First-principles data

Co(0001) (clean surface), surface Co atom (bonded to 9 Co, and to C of the adsorbate; 0.1 Å above the adsorbate-free surface's top heavy atom; one of 2 alike) beside reacted CoCp2 (split into C10H8Co (on Co) and 2 × H (on Co)), coverage = 1.19/nm2 by r2SCAN ΔSCF on r2SCAN+rVV10 geometries (remark: its lab check passed, but had no case like this; other products may be lower; about the mean of a spin-split line) -> XPS chemical shift of Co 2p3/2 from the substrate component 0.06 eV, Co 2p3/2 CLS in the initial-state approximation, relative to the substrate peak 0.00 eV, Co 2p3/2 XPS shift due to final-state effects, measured from the substrate's own peak 0.06 eV